Crystal; Space group; Case; Method; Remark; Result
bare NiAl(110); -; ordered monolayer of the thiol C12H10S (R-SH → RS* + ½ H2, R = biphenyl-4-yl), 4.33 molecules per nm², 2 per cell; BEEF-vdW on rev-vdW-DF2 geometries; not checked against measurements; "reaction energy per molecule (from the uncoated surface and the gas, negative if favourable) -1.32 eV; work function of the uncoated surface 4.89 eV"
Ru(10-11) with one Ru atom 0.3 Å below the surface replaced by Cu; -; -; BEEF-vdW on rescaled rev-vdW-DF2 geometries; the same calculation in rev-vdW-DF2 missed its lab check on pure metals; "substitution energy (Cu taken from solid Cu, Ru returned to solid Ru) -0.03 eV; segregation energy (from the like site 4.4 Å deep, negative if this site is favored) -0.88 eV"
α-cristobalite SiO2(101) with 4.9 single silanols per nm²; -; "C atom (in C2H6AlO; bonded to 3 H and Al) of the adsorbed product of the step O-AlMe2* + N2O → O-AlMe(OMe)* + N2 (earlier: AlMe3 monomer binds at O-H and loses Me as CH4), coverage 0.61 per nm²"; r²SCAN on r²SCAN+rVV10 geometries; the product may have lower forms; "Bader charge of C (ground state) -0.71 e; Bader charge of C (with the core hole, counting its charge) -1.37 e; adsorbate's gain of Bader electrons with the core hole (which overstates the charge transfer) 0.09"
hydroxylated α-Al2O3(0001), with 15.3 bridging OH per nm²; -; "S atom (in a molecule with no bond to the surface; bonded to H and C; accepting an H bond from O, donating an H bond to O) of intact adsorbed HexSH, coverage 0.73 per nm²"; r²SCAN ΔSCF on r²SCAN+rVV10 geometries; its lab check passed, but had no case like this; core-level S 2p3/2 binding energy (from the vacuum level of the adsorbate-free surface, calibrated to one measured line) 167.57 eV
mono-F diamond(100)-(2×1), one F per dimer atom; -; etch step H(g) → H (on its neighbour C), with the surface's C-C parted (the first reaction of H• near the C-C back bond of (*C)2(*CF)CF), periodic surface cell, 1.01 nm² in area; r²SCAN+rVV10; -; "Bader charge of the reacting C atom at the transition state -0.06 e; Bader charge of the reacting H atom at the transition state 0.12 e"
m-HfO2(010) between Pt(111) electrodes; -; "O atom (bonded to 1 Si at 1.68 Å and 2 Hf at 2.06 to 2.17 Å; bonded to the added Si; 3.9 Å into the monoclinic HfO2(010) from the electrode's outer plane) at Si on Hf's site (3.2 Å into the monoclinic HfO2(010) from the electrode's outer plane) in a stack"; LAK ΔSCF on r²SCAN geometries; "atoms' shifts narrowly missed their lab check; one small model of the interface; atoms move off their sites; the shift's zero is unsure by a few tenths of an eV"; core-level O 1s binding-energy shift (relative to the mean line 3 to 5.5 Å from the metal in the monoclinic HfO2(010) without the defect) 0.68 eV
HfZrO4 (HZO); No. 7; interstitial nitrogen (N_i), total magnetic moment 1 μB for q = -2 and 0 μB for q = -3; r²SCAN; "one charge is never the lowest (negative U); the same atoms are lower as another defect; such energies were too low in their lab check"; "vertical emission energy if radiative (electron capture at charge -2) 0.86 eV; vertical photoionization energy (electron release from charge -3) 3.73 eV"
GaP (F-43m) with Zn on 6.25% of the Ga sites (1.5×10²¹ cm⁻³); -; periodic array of neutral dopants, at the undoped r2SCAN lattice, no spin-orbit coupling; r²SCAN; not checked against measurements; Fermi level below the valence band edge (undoped host with as many holes in jellium) 0.333 eV
β-Si3N4(0001) with 6.0 NH2 and 6.0 NH per nm²; -; reaction N-H* + SiMe4 → N-SiMe3* + CH4 (first ligand exchange), 1.50 nm² cell; HSE06-D3(BJ)//r²SCAN+rVV10 with a CCSD(T) cluster correction; not checked against measurements; "adsorption energy before reaction (negative if bound) -0.46 eV; reaction energy (from the separated reactants to the separated products) -1.11 eV; reaction energy (from the separated reactants to the adsorbed products, before desorption) -1.26 eV; desorption energy of the gaseous product 0.15 eV"
GaN (gallium nitride); -; fluorine-tin pair (FN–SnGa), lowest-energy structure taken separately for each charge; DD-r²SCAN; "the pair may not be bound; not checked against measurements"; "relaxation volume (charge +3, Fermi level at the valence band top) 14.3 Å³; relaxation volume (charge +3, Fermi level at the conduction band bottom) 32.4 Å³; slope of the formation energy with tensile biaxial strain in the (001) plane (charge +3, Fermi level at the valence band top) -423 meV/%; slope of the formation energy with tensile strain under uniaxial stress along [100] (charge +3, Fermi level at the valence band top) -142 meV/%"
molybdenum (100) surface, bare before adsorption, with 10.1 × 10¹⁴ H atoms/cm² adsorbed; -; reaction H(g) → H(surface), periodic surface cell, 0.79 nm² in area; r²SCAN+rVV10; "this method missed its lab check; r2SCAN+rVV10's magnetism here may be an artefact"; mean reaction energy (from zero up to this coverage) -3.04 eV
Rh–acac bond scission in Rh(acac)(CO)2* yielding Rh(CO)2* + acac* on Rh(211) precovered by 5.6 Al per nm²; -; 1.78 nm² cell, acac: acetylacetonate; harmonic transition-state theory on RPBE//rev-vdW-DF2; "it may split as it lands; the barrier may be too high, as the path starts above the reactants' lowest state; may be too fast, as any rise to the separated fragments isn't counted; further bonds break past the saddle"; "log10 of the forward rate constant in s⁻¹ (200 °C) 0.9; log10 of the forward rate constant in s⁻¹ (300 °C) 3.3; log10 of the forward rate constant in s⁻¹ (400 °C) 5.0"
polar o-phase (Pca21) ZrO2 (011) film with 8 layers of metal ions and vacuum on both sides; -; uncapped clean surfaces, c-axis polar; one-shot HSE06 on r²SCAN+rVV10 orbitals and geometries; not checked against measurements; energy of the crystal that it was cut from relative to the bulk monoclinic (P21/c) phase 62.4 meV per cation
Cl-exchanged Ge(110):H (one H per top Ge atom) with 2.2 H per nm² converted to Cl; -; reaction H(surface) + HCl(g) → Cl(surface) + H2(g), periodic surface cell, 1.36 nm² in area; r²SCAN+rVV10; this method missed its lab check on metals; "mean reaction energy (from zero up to this coverage) -0.73 eV; mean reaction energy (from 0.7 per nm² up to this coverage) -0.72 eV"
amorphous ternary oxide containing indium and gallium in a mole ratio of 1 to 2; -; "In atom (bonded to 5 O; 3.59 Å from the defect) at an O vacancy (charge +2; the missing O was bonded to 2 Ga; nearest metals Ga at 2.2 Å, Ga at 2.7 Å, Ga at 2.9 Å, In at 3.4 Å and In at 3.5 Å)"; r²SCAN; "such values missed their lab check, which had only other elements; a learned potential made the glass; the sign means little, as η is near 1"; "quadrupole coupling C_Q of ¹¹⁵In 202 MHz; field-gradient asymmetry η 0.90"
Zn-O cleavage step in wet etching of In, Ga, Zn or Sn oxide (e.g. IGZO or ITO) with aqueous H3PO4 (cluster model Zn(OH)(H2O)2-OZn(OH)(H2O)2); -; 3 additional explicit water molecules, 1 M etchant, pathway in which the metal first binds the incoming group; ωB97M-V/SMD//B3LYP-D4; "this method missed its lab check; includes the metal's uptake of water; the metal may hold too few waters; forms with a further bridge, which can be much lower, were left out"; "Gibbs energy of the reactant complex relative to the separated reactants (25 °C) -69.4 kJ/mol; Gibbs energy of the first transition state relative to the separated reactants (Zn-O forms, 25 °C) -64.4 kJ/mol"